{"compound": "F on O's site in amorphous In-Zn oxide (In:Zn = 5:1)", "system": "at an O site originally bonded to Zn at 1.87 Å, Zn at 1.91 Å, In at 2.03 Å", "method": "DD-PBE0", "remark": "a learned potential made the glass; not checked against measurements; one site in one model; includes a lasting rearrangement of the glass", "(−/+) level's depth below the conduction band minimum [eV]": -1.17}
{"compound": "interstitial O in amorphous In-Ga-Zn-O with an In:Ga:Zn atomic ratio of 1:1:2", "system": "at a site where it rests at charge 0 as a peroxide ion, with O bonded to Ga at 1.94 Å, Zn at 1.98 Å, Zn at 2.24 Å, and O bonded to Zn at 2.09 Å, Zn at 2.22 Å", "method": "HSE06 (relaxed in HSE06)", "remark": "a learned potential made the glass; not checked against measurements, and a related check on crystals missed; one site in one model", "(−/0) level's depth below the conduction band minimum [eV]": 0.87, "(2−/−) level's depth below the conduction band minimum [eV]": 1.39, "(2−/0) level relative to the valence band maximum [eV]": 1.37, "(−/0) level relative to the valence band maximum [eV]": 1.63, "(2−/−) level relative to the valence band maximum [eV]": 1.11}
{"compound": "a-In2O3:O_i", "system": "at a site where it rests at charge 0 as a peroxide ion, with O bonded to In at 2.16 Å, In at 2.22 Å, and O bonded to In at 2.11 Å, In at 2.33 Å, In at 2.53 Å", "method": "HSE06 (relaxed in HSE06)", "remark": "a learned potential made the glass; not checked against measurements, and a related check on crystals missed; one site in one model", "(−/0) level's depth below the conduction band minimum [eV]": -0.04, "(2−/−) level's depth below the conduction band minimum [eV]": 0.68, "(2−/0) level relative to the valence band maximum [eV]": 1.75, "(−/0) level relative to the valence band maximum [eV]": 2.11, "(2−/−) level relative to the valence band maximum [eV]": 1.39}
{"compound": "interstitial H in amorphous In-Ga-Zn oxide (In:Ga:Zn = 4:1:1)", "system": "174-atom sample no. 4", "method": "HSE", "remark": "a learned potential made the glass; not checked against measurements; the RPA puts such levels lower in energy", "energy below the CB edge at which the formation energies of the most stable +1 site and the most stable -1 site cross (hydride only for charge -1) [eV]": -1.15}
{"compound": "oxygen interstitial (O_i) in low-density amorphous InGaZnO4, density 5.53 g/cc", "system": "at a site where it rests at charge 0 as a peroxide ion, with O bonded to Ga at 1.87 Å, Zn at 1.95 Å, and O bonded to Zn at 1.96 Å, Zn at 2.19 Å", "method": "r²SCAN", "remark": "a learned potential made the glass; not checked against measurements, and a related check on crystals missed; a single hole may be bound too weakly; one site in one model; includes a lasting rearrangement of the glass", "(−/0) level's depth below the conduction band minimum [eV]": 1.15, "(−/0) level relative to the valence band maximum [eV]": 0.35}
{"compound": "N_O defect in a-In-Ga-O (In/Ga = 1/5)", "system": "at an O site originally bonded to Ga at 1.83 Å, Ga at 1.85 Å, In at 2.13 Å", "method": "HSE", "remark": "a learned potential made the glass; not checked against measurements, and a related check on crystals missed; a single hole may be bound too weakly; one site in one model", "(0/+) level's depth below the conduction band minimum [eV]": 1.74, "(−/0) level's depth below the conduction band minimum [eV]": 1.05, "(0/+) level relative to the valence band maximum [eV]": 1.52, "(−/0) level relative to the valence band maximum [eV]": 2.21}
{"compound": "interstitial O in amorphous In-Zn oxide (In:Zn = 1:3)", "system": "at a site where it rests at charge 0 as a peroxide ion, with O bonded to Zn at 1.94 Å, Zn at 2.09 Å, In at 2.42 Å, and O bonded to Zn at 2.01 Å, In at 2.16 Å, Zn at 2.50 Å", "method": "HSE", "remark": "a learned potential made the glass; not checked against measurements, and a related check on crystals missed; the RPA puts such levels lower in energy; one site in one model", "(2−/0) level's depth below the conduction band minimum [eV]": 0.35}
{"compound": "Ge_BV_N centre in freestanding single-layer hexagonal BN", "method": "r2SCAN+rVV10", "remark": "the conduction band edge is a weakly bound state; such values missed their lab check", "(+/2+) level's depth below the conduction band minimum [eV]": 6.77, "(0/+) level's depth below the conduction band minimum [eV]": 4.85, "(−/0) level's depth below the conduction band minimum [eV]": 0.96}
{"compound": "interstitial O in amorphous In-Ga-Zn-O with an In:Ga:Zn atomic ratio of 1:3:6", "system": "at a site where it rests at charge 0 as a peroxide ion, with O bonded to Zn at 1.97 Å, In at 2.19 Å, and O bonded to Ga at 1.86 Å, Zn at 2.13 Å, Zn at 2.23 Å", "method": "r²SCAN", "remark": "a learned potential made the glass; not checked against measurements, and a related check on crystals missed; a single hole may be bound too weakly; one site in one model; a lower form of another sort isn't counted", "(−/0) level's depth below the conduction band minimum [eV]": 0.80, "(2−/−) level's depth below the conduction band minimum [eV]": 1.28, "(−/0) level relative to the valence band maximum [eV]": 0.65, "(2−/−) level relative to the valence band maximum [eV]": 0.17}
{"compound": "interstitial O2 in amorphous In-Zn-O (In:Zn = 1:2)", "system": "at a site beside a void where it rests at charge 0 as a triplet O2 molecule, with O bonded to In at 2.38 Å, and O bonded to In at 2.57 Å", "method": "DD-PBE0", "remark": "a learned potential made the glass; not checked against measurements, and a related check on crystals missed; one site in one model", "(2−/0) level's depth below the conduction band minimum [eV]": 0.76, "(−/0) level's depth below the conduction band minimum [eV]": 1.24, "(2−/−) level's depth below the conduction band minimum [eV]": 0.28}
{"compound": "interstitial H in amorphous In-Ga-Sn-O with an In:Ga:Sn atomic ratio of 4:1:1", "system": "155-atom sample no. 1", "method": "r²SCAN", "remark": "a learned potential made the glass; not checked against measurements; the RPA puts such levels lower in energy", "energy below the CB edge at which the formation energies of the most stable +1 site and the most stable -1 site cross (hydride only for charge -1) [eV]": -1.42}
{"compound": "V_O defect in amorphous In-Ga-Zn oxide, In/Ga/Zn = 5/1/3", "system": "168-atom sample no. 3", "method": "HSE", "remark": "a learned potential made the glass; not checked against measurements; the RPA puts such levels lower in energy", "thermodynamic (+2/0) level measured downwards from the conduction band minimum, with the site optimized separately for each charge state [eV]": -0.64}
{"compound": "interstitial H in amorphous In-Zn oxide (In:Zn = 1:1)", "system": "162-atom sample no. 2", "method": "r²SCAN", "remark": "a learned potential made the glass; not checked against measurements; the RPA puts such levels lower in energy; the trap may ionise in a larger cell", "thermodynamic (+1/-1) level measured downwards from the conduction band minimum, with the site optimized separately for each charge state [eV]": -0.81}
{"compound": "interstitial O in amorphous In-Ga-Zn-O with an In:Ga:Zn atomic ratio of 1:2:1", "system": "at a site where it rests at charge 0 as a peroxide ion, with O bonded to In at 2.11 Å, Zn at 2.11 Å, and O bonded to Ga at 1.85 Å, In at 2.32 Å", "method": "HISS", "remark": "a learned potential made the glass; not checked against measurements, and a related check on crystals missed; one site in one model", "(2−/0) level's depth below the conduction band minimum [eV]": 1.85, "(2−/0) level relative to the valence band maximum [eV]": 1.97}
{"compound": "interstitial O in amorphous In-Ga-Zn-O with an In:Ga:Zn atomic ratio of 2:1:2", "system": "at a site where it rests at charge 0 as a peroxide ion, with O bonded to Ga at 1.98 Å, In at 2.24 Å, and O bonded to Zn at 1.95 Å, Zn at 1.99 Å", "method": "r²SCAN", "remark": "a learned potential made the glass; not checked against measurements, and a related check on crystals missed; a single hole may be bound too weakly; one site in one model; a lower form of another sort isn't counted", "(−/0) level's depth below the conduction band minimum [eV]": 0.24, "(−/0) level relative to the valence band maximum [eV]": 0.88}
{"compound": "N on O's site in amorphous In-Ga-Zn oxide (In:Ga:Zn = 2:2:1)", "system": "at an O site originally bonded to In at 2.05 Å, In at 2.07 Å, In at 2.14 Å", "method": "DD-PBE0", "remark": "a learned potential made the glass; not checked against measurements, and a related check on crystals missed; one site in one model", "(−/+) level's depth below the conduction band minimum [eV]": 1.04, "(−/+) level relative to the valence band maximum [eV]": 2.32}